{"formula": "Bi3InS2SeTe3", "sg": "Imm2", "xc": "DFT-r2SCAN", "remark": "doubtful: the cell and its end members may not have kept one structure", "energy of mixing from In4S2SeTe3 and Bi4S2SeTe3 in the Imm2 structure [meV/atom]": 4.789}